Zn2SSe (P-4m2)
functional: r2SCAN meta-GGA
cell length a: 3.911 angstrom
lattice parameter c: 11.03 angstrom

MoCoNiCu (I-4m2), (100)-oriented surface, 3.6 Å film
functional: PET-OMat-S (machine-learned potential)
surface energy per unit area: 2.07 J/m²

Ti2VC3 (Immm), (001)-oriented surface, 18.0 Å film
functional: rev-vdW-DF2
WF: 3.92 eV

In6SbAs2P3 (P31m)
functional: SevenNet-0 (machine-learned potential)
polycrystalline longitudinal sound velocity: 3.720 km/s
shear sound speed (polycrystalline): 1.904 km/s
θD from the mean sound velocity: 206.9 K